Relaxed structures from a DFT study of these cases:
- an O vacancy with added 2 H near the interface of Al2O3 on In0.5Ga0.5As(110)
- an O vacancy near the interface of Al2O3 on In0.5Ga0.5As(110)

They can include metastable forms and reference structures, such as a clean host or a free molecule. Learned potentials proposed many of the starting structures, and made any amorphous part.

A periodic cell (Al60As54Ga30H6In24O89, charge +2), relaxed in r2SCAN:
263
Lattice="11.849 0 0 0 12.4576 0 0.4713 -0.3127 30.4117" pbc="T T T"
As 1.612 4.127 0.13
As 1.583 8.234 0.183
As 7.326 8.287 0.166
As 1.593 12.435 0.308
As 7.803 4.181 0.436
Ga 3.049 6.193 0.482
Ga 9.047 1.936 0.641
Ga 8.872 6.495 0.662
Ga 8.902 10.062 0.71
Ga 2.684 10.297 0.832
As 7.695 12.31 0.772
Ga 2.709 2.093 0.867
H 8.496 12.323 2.058
In 0.168 4.126 2.339
In 0.232 8.219 2.434
In 6.014 8.203 2.449
In 6.076 4.16 2.48
In 0.117 12.351 2.488
As 10.442 2.026 2.644
As 4.412 2.111 2.619
As 4.389 6.154 2.577
As 10.396 6.202 2.569
As 4.358 10.245 2.622
As 10.399 10.236 2.638
In 5.796 12.388 2.653
As 1.639 4.09 4.566
As 7.611 4.074 4.621
Ga 8.978 6.157 4.633
As 1.694 8.188 4.622
As 7.577 8.209 4.586
Ga 8.936 10.281 4.639
As 1.678 12.369 4.623
As 7.55 12.369 4.637
Ga 3.008 2.027 4.681
Ga 8.946 1.987 4.653
Ga 3.074 6.123 4.651
Ga 3.017 10.277 4.703
In 11.895 4.047 6.648
As 10.301 1.964 6.744
In 6.009 4.041 6.707
As 4.403 6.104 6.733
As 10.302 6.119 6.732
In 5.998 8.18 6.687
In 11.899 8.189 6.657
As 4.404 10.263 6.749
As 10.311 10.276 6.693
In 5.974 12.36 6.719
In 11.909 12.355 6.681
As 4.382 1.983 6.751
Ga 8.939 10.254 8.737
Ga 8.934 1.945 8.821
Ga 2.979 1.976 8.793
As 1.616 4.038 8.769
As 7.576 4.021 8.833
Ga 3.007 6.1 8.761
Ga 8.948 6.093 8.81
As 1.634 8.168 8.76
As 7.588 8.167 8.794
Ga 3.004 10.237 8.784
As 1.654 12.33 8.778
As 7.577 12.327 8.788
As 4.357 6.093 10.843
In 11.894 8.134 10.834
As 10.314 10.23 10.791
In 5.892 12.331 10.779
As 10.296 1.917 10.934
As 4.345 1.957 10.882
In 5.958 4.011 10.9
In 11.904 3.98 10.876
As 10.293 6.056 10.92
In 5.996 8.138 10.876
As 4.38 10.194 10.851
In 11.917 12.312 10.853
Ga 8.838 10.319 12.731
As 7.475 -0.097 12.855
Ga 2.97 6.036 12.867
Ga 3.04 10.131 12.912
As 1.765 12.252 12.892
Ga 3.107 1.881 13.021
Ga 8.901 1.927 12.991
As 1.681 3.937 12.958
As 7.526 3.992 13.049
Ga 8.898 6.055 12.974
As 1.547 8.133 12.984
As 7.573 8.159 13.007
As 10.102 10.466 14.814
In 11.969 -0.154 14.865
As 4.293 5.948 14.942
As 10.479 1.946 15.043
In 5.893 7.973 15.027
In 11.625 8.225 14.992
As 4.367 10.092 15.023
In 12.033 4.077 15.087
As 10.23 6.011 15.074
In 6.159 12.03 15.092
As 4.485 1.734 15.194
In 5.957 3.862 15.16
As 8.532 11.51 16.451
Ga 2.585 6.362 16.665
Ga 2.713 9.979 16.837
Ga 2.841 1.962 17.047
As 1.595 12.241 17.056
As 7.941 3.407 17.173
Ga 8.963 5.67 17.175
As 1.065 8.212 17.165
Ga 8.412 9.288 17.205
As 1.563 4.212 17.315
As 7.071 7.309 17.415
Ga 10.002 1.925 17.451
H 9.851 8.684 17.826
H 3.552 9.542 18.192
O 3.573 6.714 18.26
H 10.806 10.275 18.355
O 11.094 2.992 18.549
H 7.34 3.543 18.564
O 3.466 1.518 18.918
O 9.986 5.577 18.928
O 10.459 0.702 18.998
O 5.039 4.161 19.127
Al 11.478 4.627 19.238
Al 11.104 11.57 19.24
Al 2.195 0.235 19.381
Al 3.873 5.421 19.402
Al 3.941 8.049 19.385
O 8.162 9.949 19.387
Al 9.926 9.143 19.545
O 5.348 9.164 19.569
Al 7.128 8.472 19.702
O 0.85 11.373 19.938
Al 4.072 2.794 19.997
O 8.863 7.803 20.025
O 6.385 11.684 19.956
Al 11.274 1.992 20.065
O 2.84 4.206 20.228
O 3.309 11.331 20.18
O 1.188 1.493 20.307
Al 9.03 6.136 20.327
O 2.37 8.453 20.297
Al 4.983 10.716 20.347
O 5.992 2.373 20.43
Al 6.3 4.099 20.39
O 0.739 5.767 20.386
O 4.599 6.69 20.425
O 7.391 5.478 20.55
O 11.423 8.67 20.55
Al 1.978 10.183 20.559
Al 8.18 11.225 20.644
O 10.095 10.818 20.656
Al 6.393 0.751 20.785
O 10.999 3.703 20.827
Al 0.885 7.489 20.867
O 8.135 0.572 21.057
O 6.761 8.016 21.43
Al 1.726 4.693 21.516
Al 5.934 6.417 21.584
O 10.731 1.237 21.678
O 3.609 2.226 21.673
Al 1.926 1.876 21.857
O 5.44 4.606 21.87
O 9.872 5.995 21.918
Al 11.246 10.022 21.904
O 5.269 0.434 22.038
O 5.039 10.254 22.09
Al 9.064 1.456 22.223
O 1.264 9.99 22.157
Al 10.227 4.271 22.316
O 7.808 10.53 22.283
O 8.779 3.185 22.611
O 1.199 3.291 22.558
Al 6.499 9.318 22.568
O 2.688 5.524 22.715
O 0.627 7.132 22.672
O 1.473 0.558 22.97
Al 4.869 2.015 23.001
Al 10.694 7.211 23.022
Al 11.525 0.476 23.069
O 10.477 8.939 23.092
O 5.229 6.67 23.166
O 11.077 11.291 23.232
Al 4.794 11.652 23.244
Al 4.383 5.091 23.356
O 8.99 0.478 23.693
Al 2.017 9.709 23.729
O 11.167 4.444 23.775
O 2.94 8.231 23.841
O 6.495 1.991 23.865
Al 2.016 6.678 23.928
Al 8.018 11.417 23.875
O 4.324 3.466 24.042
O 4.134 0.767 24.134
Al 7.62 3.337 24.122
O 3.262 10.933 24.142
O 6.325 11.724 24.146
O 6.175 8.806 24.191
O 11.222 1.611 24.372
Al 0.51 3.053 24.351
Al 4.572 7.706 24.417
Al 2.396 0.619 24.505
Al 10.756 10.078 24.544
O 6.932 4.794 24.642
O 10.203 6.809 24.649
O 3.652 6.072 24.922
O 0.725 9.721 24.889
O 8.896 10.294 24.893
O 2.117 2.293 24.965
Al 9.526 1.315 25.241
Al 6.044 0.67 25.289
O 8.854 2.964 25.346
Al 11.291 5.402 25.305
O 0.961 6.462 25.399
Al 3.741 2.865 25.595
O 12.148 3.901 25.904
Al 6.602 8.566 25.904
O 2.095 -0.154 26.045
O 7.773 0.514 25.955
Al 3.379 11.085 25.986
O 7.572 7.067 26.056
O 4.869 8.23 26.132
Al 9.321 7.102 26.172
O 5.052 1.846 26.325
Al 6.892 5.37 26.277
O 10.801 10.393 26.311
O 5 11.544 26.274
Al 3.824 5.671 26.664
Al 0.675 10.01 26.749
Al 9.029 10.17 26.75
O 3.034 4.048 26.764
O 10.233 5.708 26.776
O 2.556 9.765 26.81
O 10.128 1.479 26.884
O 7.185 9.891 26.905
O 5.421 5.496 27.083
Al 9.03 3.112 27.155
Al 1.223 6.893 27.158
Al 1.369 3.731 27.321
O 9.489 8.449 27.287
O 2.942 7.029 27.443
O 7.777 4.372 27.47
Al 3.778 8.629 27.513
O 12.174 8.349 27.577
Al 7.971 0.402 27.728
Al 5.81 10.802 27.681
Al 1.79 0.359 27.834
O 0.982 2.014 27.831
O 0.513 11.505 27.95
O 0.776 5.353 27.971
O 9.124 11.522 27.963
Al 4.993 1.267 28.083
O 3.435 0.575 28.247
O 6.326 -0.056 28.287
Al 11.121 1.909 28.258
O 8.072 2.055 28.263
O 10.443 3.564 28.327
Al 10.888 5.271 28.372
O 4.773 9.663 28.461
Al 10.696 8.314 28.633
Al 6.972 3.386 28.833
Al 10.751 11.533 28.808
O 5.447 2.644 29.002
O 10.519 6.667 29.364
O 10.71 0.762 29.517
O 10.596 9.866 29.509
H 4.594 5.888 29.751

A periodic cell (Al60As54Ga30H6In24O89), relaxed in r2SCAN:
263
Lattice="11.849 0 0 0 12.4576 0 0.4713 -0.3127 30.4117" pbc="T T T"
As 1.624 4.106 0.145
As 1.606 8.217 0.185
As 7.355 8.274 0.168
As 1.606 12.408 0.322
As 7.819 4.167 0.442
Ga 3.067 6.169 0.483
Ga 9.07 1.925 0.646
Ga 8.896 6.478 0.666
Ga 8.926 10.055 0.715
Ga 2.71 10.277 0.841
As 7.718 12.299 0.791
Ga 2.722 2.068 0.874
H 8.516 12.312 2.079
In 0.198 4.104 2.361
In 0.256 8.2 2.439
In 6.096 4.138 2.493
In 6.042 8.183 2.454
In 0.143 12.33 2.51
As 10.464 2.006 2.647
As 4.43 2.088 2.622
As 4.412 6.135 2.573
As 10.42 6.181 2.569
As 4.384 10.224 2.626
As 10.419 10.217 2.646
In 5.821 12.368 2.687
As 7.631 4.048 4.625
As 1.665 4.065 4.58
Ga 9.004 6.13 4.64
As 1.715 8.166 4.623
As 7.599 8.183 4.588
As 1.701 12.343 4.641
Ga 3.035 2 4.698
Ga 8.971 1.961 4.662
Ga 3.1 6.101 4.654
Ga 3.044 10.253 4.714
Ga 8.961 10.256 4.658
As 7.571 12.343 4.669
As 10.328 1.932 6.738
In 6.03 4.012 6.721
In 11.923 4.015 6.672
As 4.422 6.077 6.729
As 10.328 6.09 6.728
In 6.018 8.155 6.695
In 11.925 8.165 6.669
As 10.33 10.249 6.71
In 11.936 12.323 6.713
As 4.402 1.951 6.765
As 4.424 10.239 6.757
In 6.003 12.332 6.775
Ga 3.008 1.927 8.829
Ga 8.969 1.911 8.829
As 1.637 3.994 8.786
As 7.605 3.981 8.822
Ga 3.021 6.061 8.768
Ga 8.966 6.065 8.813
As 1.659 8.143 8.759
As 7.607 8.143 8.785
Ga 3.029 10.217 8.807
Ga 8.965 10.227 8.775
As 1.66 12.295 8.814
As 7.598 12.301 8.844
As 4.412 6.026 10.802
In 11.912 8.127 10.843
As 10.301 10.203 10.843
As 4.362 1.888 10.911
As 10.296 1.884 10.931
In 5.99 3.939 10.9
In 11.902 3.95 10.892
As 10.311 6.04 10.901
In 5.998 8.107 10.862
As 4.415 10.191 10.854
In 5.976 12.294 10.914
In 11.917 12.277 10.908
Ga 3.039 5.991 12.832
Ga 8.847 10.22 12.847
As 1.707 8.088 12.881
Ga 3.088 10.172 12.935
Ga 3.048 1.851 13.028
Ga 8.925 1.865 13.029
As 1.685 3.93 12.951
As 7.528 3.937 13.032
Ga 8.893 6.003 12.951
As 7.542 8.088 12.978
As 1.688 12.214 12.988
As 7.502 12.289 13.034
In 11.79 8.082 14.807
As 10.201 10.11 14.845
As 4.271 5.973 14.948
As 10.439 1.88 15.03
As 10.289 5.959 14.985
In 5.858 8.021 15.016
As 4.44 10.204 15.026
In 11.821 12.161 14.979
In 11.993 3.96 15.067
As 4.426 1.836 15.154
In 5.962 3.936 15.177
In 6.183 12.259 15.361
Ga 2.536 6.328 16.67
Ga 2.735 9.936 16.777
Ga 8.715 9.871 16.81
Ga 2.812 1.935 17.024
As 7.899 3.654 17.042
Ga 8.929 5.892 17.048
As 1.633 12.204 17.044
As 1.047 8.194 17.091
As 7.309 7.792 17.195
As 1.491 4.157 17.321
Ga 9.631 1.65 17.386
As 7.87 12.191 17.394
H 9.827 8.933 17.776
O 3.565 6.69 18.238
H 3.533 9.486 18.172
H 7.161 3.771 18.363
O 10.809 2.9 18.456
H 10.901 10.288 18.469
O 9.958 5.584 18.836
O 3.456 1.502 18.912
O 10.475 0.614 19.053
O 5.01 4.152 19.115
Al 11.354 4.511 19.071
Al 3.916 8.049 19.341
Al 2.179 0.223 19.367
Al 3.852 5.415 19.393
Al 11.114 11.542 19.391
Al 9.881 9.139 19.483
Al 7.147 8.531 19.621
O 5.328 9.146 19.567
O 8.21 9.964 19.56
O 8.84 7.752 19.88
Al 11.208 1.964 19.977
Al 4.053 2.785 19.978
O 0.891 11.393 19.995
O 6.376 11.622 20.1
O 2.824 4.199 20.217
Al 9.025 6.114 20.249
O 3.324 11.315 20.204
O 1.156 1.519 20.256
O 2.346 8.453 20.285
O 5.975 2.372 20.421
Al 6.284 4.096 20.36
O 0.729 5.79 20.37
O 4.588 6.692 20.399
Al 4.973 10.669 20.381
O 7.38 5.469 20.511
O 11.36 8.665 20.576
Al 1.992 10.18 20.587
O 10.98 3.702 20.744
Al 8.197 11.253 20.722
Al 6.381 0.747 20.774
Al 0.846 7.492 20.837
O 10.123 10.885 20.784
O 8.115 0.602 21.097
O 6.787 8.029 21.39
Al 1.687 4.718 21.466
Al 5.942 6.439 21.537
O 10.731 1.276 21.689
O 3.586 2.226 21.662
Al 1.892 1.896 21.803
O 5.439 4.615 21.849
O 9.857 6.006 21.868
Al 11.226 10.013 21.941
O 5.273 0.466 22.065
O 5.035 10.236 22.137
Al 9.067 1.477 22.23
Al 10.238 4.282 22.247
O 1.248 9.976 22.175
O 7.819 10.544 22.363
O 1.177 3.308 22.526
O 8.785 3.209 22.607
Al 6.527 9.309 22.558
O 2.663 5.528 22.692
O 0.606 7.148 22.669
O 1.468 0.582 22.944
Al 4.86 2.034 22.979
Al 10.67 7.217 22.991
Al 11.522 0.483 23.056
O 5.217 6.687 23.122
O 10.464 8.946 23.144
Al 4.804 11.667 23.247
Al 4.363 5.108 23.303
O 11.104 11.3 23.293
O 8.991 0.498 23.708
O 11.155 4.457 23.73
Al 2.006 9.718 23.737
O 2.935 8.244 23.842
O 6.492 2.028 23.876
Al 1.998 6.693 23.893
Al 8.009 11.441 23.919
O 4.322 3.489 24.02
Al 7.637 3.364 24.108
O 3.241 10.963 24.138
O 4.135 0.798 24.15
O 6.2 8.79 24.186
O 6.312 11.752 24.183
Al 0.506 3.069 24.301
O 11.231 1.623 24.367
Al 4.576 7.712 24.391
Al 2.391 0.633 24.478
O 6.959 4.817 24.648
O 10.175 6.795 24.623
Al 10.758 10.091 24.579
O 2.108 2.309 24.947
O 3.656 6.083 24.894
O 0.729 9.72 24.919
O 8.902 10.327 24.938
Al 9.553 1.34 25.23
Al 6.053 0.732 25.268
O 8.863 2.98 25.346
Al 11.274 5.407 25.264
O 0.951 6.464 25.378
Al 3.739 2.868 25.561
O 12.132 3.91 25.862
Al 6.598 8.57 25.904
O 2.091 -0.128 26.034
O 7.762 0.539 25.961
Al 3.362 11.097 25.976
O 7.567 7.073 26.074
O 4.862 8.241 26.116
Al 9.317 7.101 26.157
O 5.049 1.867 26.329
Al 6.891 5.375 26.282
O 4.972 11.533 26.301
O 10.806 10.385 26.356
Al 3.825 5.678 26.629
O 3.033 4.055 26.732
O 10.241 5.715 26.761
O 2.556 9.78 26.824
Al 0.683 10.005 26.766
Al 9.023 10.166 26.773
O 10.133 1.482 26.881
O 7.177 9.887 26.92
O 5.414 5.505 27.077
Al 1.222 6.884 27.132
Al 9.025 3.112 27.152
Al 1.364 3.732 27.259
O 9.489 8.438 27.287
O 2.939 7.03 27.419
O 7.772 4.371 27.478
Al 3.778 8.631 27.503
O 12.183 8.338 27.582
Al 7.956 0.403 27.726
Al 5.795 10.797 27.689
Al 1.789 0.381 27.806
O 0.978 2.033 27.812
O 0.785 5.339 27.948
O 0.526 11.52 27.953
O 9.114 11.53 27.974
Al 4.987 1.274 28.079
O 6.316 -0.057 28.295
O 3.421 0.605 28.259
Al 11.122 1.917 28.254
O 8.078 2.053 28.268
O 10.44 3.569 28.318
Al 10.898 5.27 28.352
O 4.778 9.64 28.474
Al 10.7 8.307 28.627
Al 6.981 3.381 28.843
Al 10.756 11.536 28.795
O 5.455 2.642 29.007
O 10.536 6.658 29.357
O 10.721 0.765 29.51
O 10.605 9.864 29.497
H 4.603 5.864 29.742

A periodic cell (Al60As54Ga30H6In24O89, charge +4), relaxed in r2SCAN:
263
Lattice="11.849 0 0 0 12.4576 0 0.4713 -0.3127 30.4117" pbc="T T T"
As 1.578 4.103 0.153
As 1.536 8.21 0.196
As 7.326 8.238 0.163
As 1.542 12.416 0.327
As 7.772 4.104 0.421
Ga 3.009 6.178 0.496
Ga 9.029 1.88 0.652
Ga 8.849 6.416 0.657
Ga 8.895 10.005 0.738
Ga 2.657 10.278 0.799
As 7.683 12.262 0.785
Ga 2.646 2.071 0.912
H 8.47 12.28 2.079
In 0.142 4.138 2.352
In 0.19 8.219 2.441
In 5.996 8.213 2.436
In 6.035 4.169 2.462
In 0.088 12.352 2.504
As 10.425 2.033 2.639
As 4.384 2.12 2.624
As 4.365 6.176 2.579
As 10.361 6.2 2.578
As 4.339 10.254 2.585
As 10.375 10.242 2.675
In 5.768 12.4 2.652
As 1.664 -0.031 4.619
As 7.525 -0.026 4.638
Ga 8.91 2.052 4.62
As 7.578 4.138 4.598
As 1.628 4.153 4.565
Ga 3.051 6.191 4.65
Ga 8.944 6.215 4.627
As 1.669 8.25 4.617
As 7.553 8.271 4.58
Ga 2.985 2.085 4.68
Ga 2.997 10.335 4.658
Ga 8.904 10.343 4.665
In 11.875 4.159 6.626
In 11.869 8.303 6.64
In 5.953 0.008 6.713
In 11.88 0.005 6.65
As 4.364 2.089 6.747
As 10.284 2.079 6.692
In 5.972 4.157 6.67
As 4.378 6.224 6.738
As 10.283 6.228 6.719
In 5.976 8.291 6.667
As 4.385 10.371 6.702
As 10.283 10.388 6.733
As 1.627 0.031 8.748
Ga 8.919 2.118 8.742
As 1.61 4.198 8.748
Ga 2.974 10.4 8.705
As 7.571 0.039 8.784
Ga 2.961 2.128 8.772
As 7.553 4.185 8.784
Ga 2.974 6.27 8.752
Ga 8.925 6.25 8.777
As 1.603 8.338 8.75
As 7.578 8.327 8.777
Ga 8.914 10.416 8.786
As 4.388 10.411 10.739
In 5.9 0.082 10.773
In 11.86 0.055 10.785
As 10.286 2.15 10.827
In 5.942 4.234 10.841
In 11.9 4.206 10.832
As 4.342 6.312 10.838
In 5.984 8.343 10.834
In 11.849 8.364 10.807
As 4.339 2.159 10.87
As 10.284 6.271 10.893
As 10.252 10.441 10.912
As 1.703 0.022 12.835
Ga 8.883 2.214 12.835
Ga 3.063 10.413 12.762
As 7.49 0.17 12.873
As 1.698 4.218 12.923
Ga 3.005 6.309 12.881
Ga 8.913 6.34 12.936
As 1.598 8.415 12.916
Ga 8.755 10.51 12.877
Ga 3.04 2.119 12.954
As 7.512 4.284 12.983
As 7.502 8.369 13.013
In 11.814 0.088 14.729
As 10.427 2.261 14.795
As 4.533 10.468 14.772
In 5.88 4.216 15.043
In 11.986 4.339 14.971
As 4.237 6.297 15.03
In 11.867 8.515 15.011
In 6.17 0.065 15.112
As 4.383 2.098 15.14
As 10.316 6.389 15.056
In 5.962 8.281 15.151
As 9.878 10.785 15.151
Ga 2.905 10.552 16.511
Ga 2.545 6.529 16.808
As 8.369 12.11 16.782
As 1.548 0.174 16.852
As 7.808 3.901 16.927
Ga 9.458 2.027 16.997
Ga 2.779 2.283 17.008
Ga 8.963 6.077 17.101
As 1.404 8.729 17.199
As 1.315 4.363 17.341
As 7.473 8.037 17.346
Ga 9.273 9.788 17.408
H 4.093 11.09 17.66
H 7.206 3.859 18.307
O 3.538 6.656 18.399
O 10.528 2.676 18.512
O 3.687 1.584 18.707
Al 3.965 -0.164 18.802
H 0.778 10.139 18.784
O 9.928 5.658 18.898
Al 0.579 0.033 18.988
Al 11.137 4.347 19.005
O 10.681 0.247 19.24
O 5.14 4.165 19.159
O 5.627 12.12 19.374
Al 3.902 5.324 19.471
O 5.194 9.023 19.482
Al 3.928 7.861 19.635
Al 10.172 9.106 19.649
O 0.835 10.791 19.555
Al 7.058 8.569 19.798
H 10.324 11.955 19.754
Al 4.208 2.744 19.965
O 8.84 8 20.027
O 0.908 1.314 20.207
Al 10.924 1.891 20.151
O 2.912 4.051 20.201
O 7.189 10.294 20.241
O 3.45 11.155 20.152
Al 9.037 6.28 20.336
Al 5.301 10.576 20.348
O 6.096 2.353 20.386
Al 6.393 4.093 20.444
O 2.425 8.389 20.435
O 0.943 5.75 20.535
Al 6.368 0.672 20.596
O 7.435 5.525 20.551
O 4.601 6.539 20.568
Al 2.121 10.124 20.629
O 10.939 3.668 20.687
O 11.497 8.517 20.693
O 10.01 10.54 20.8
Al 0.981 7.392 21.047
O 8.029 0.371 21.104
Al 8.382 11.072 21.246
O 3.655 2.006 21.537
Al 1.834 4.59 21.514
O 6.761 7.968 21.52
Al 1.927 1.692 21.641
O 10.388 1.239 21.738
Al 5.986 6.363 21.687
O 5.371 0.239 21.938
O 5.562 4.54 21.936
O 9.946 6.046 21.877
Al 11.253 9.919 22.024
O 5.115 10.128 22.101
Al 10.312 4.298 22.233
O 1.275 10.029 22.166
Al 8.593 1.493 22.42
O 1.235 3.126 22.381
O 8.866 3.318 22.62
Al 6.581 9.269 22.734
O 1.407 0.45 22.825
O 2.748 5.329 22.828
O 0.705 7.143 22.832
O 7.888 10.494 22.793
Al 4.998 1.851 22.886
Al 11.413 0.451 22.963
Al 10.754 7.157 23.105
O 6.831 2.038 23.202
O 10.493 8.873 23.229
Al 4.769 11.545 23.169
O 5.252 6.582 23.25
O 11.027 11.256 23.277
Al 4.508 4.955 23.463
O 11.333 4.461 23.654
Al 1.978 9.576 23.751
O 8.983 0.492 23.878
O 2.96 8.129 23.928
O 4.128 0.654 24.012
O 4.478 3.257 24.015
Al 7.644 3.404 24.031
Al 2.082 6.535 24.011
O 3.216 10.835 24.116
Al 0.649 3.035 24.197
O 6.156 11.615 24.23
O 11.348 1.63 24.262
O 6.158 8.699 24.323
Al 2.37 0.486 24.377
Al 7.919 11.522 24.393
Al 4.594 7.607 24.515
O 6.76 4.678 24.711
O 10.18 6.667 24.677
Al 10.703 10.053 24.657
O 2.16 2.188 24.83
O 0.709 9.697 24.93
O 3.708 5.936 25.002
Al 9.815 1.484 25.125
O 8.878 10.237 25.119
O 8.829 2.94 25.317
Al 11.316 5.293 25.295
O 0.984 6.34 25.448
Al 3.758 2.684 25.53
Al 5.736 0.143 25.639
O 12.17 3.77 25.806
O 2.105 -0.214 25.991
O 7.499 0.102 26.01
Al 6.584 8.433 26.037
Al 3.245 10.899 25.963
O 7.562 6.928 26.112
Al 9.319 6.956 26.224
O 4.852 8.095 26.257
O 4.958 1.596 26.351
Al 6.845 5.262 26.353
O 10.796 10.205 26.45
O 4.862 11.231 26.421
O 3.047 3.866 26.717
Al 3.825 5.506 26.744
O 10.111 1.396 26.819
O 10.257 5.563 26.785
Al 0.654 9.839 26.823
O 2.51 9.596 26.86
Al 9.014 10.002 26.914
O 7.13 9.731 27.091
Al 8.977 2.987 27.151
Al 1.361 3.587 27.239
O 5.409 5.353 27.223
Al 1.209 6.73 27.209
O 9.461 8.273 27.379
O 7.767 4.258 27.489
O 2.92 6.855 27.511
O 12.16 8.178 27.627
Al 3.725 8.465 27.622
Al 7.871 0.218 27.75
Al 1.761 0.261 27.792
O 0.951 1.904 27.778
Al 5.726 10.588 27.884
O 0.764 5.161 27.96
O 0.527 11.397 27.953
O 9.096 11.424 28.027
Al 4.914 1.162 28.19
Al 11.097 1.792 28.236
O 7.98 1.902 28.179
O 3.377 0.444 28.292
O 10.389 3.421 28.321
O 6.213 -0.205 28.356
Al 10.879 5.113 28.392
Al 10.698 8.169 28.703
O 4.669 9.476 28.652
Al 6.941 3.276 28.835
Al 10.76 11.424 28.821
O 5.404 2.563 29.021
O 10.527 6.506 29.397
O 10.698 0.659 29.493
O 10.598 9.758 29.525
H 4.559 5.881 29.77
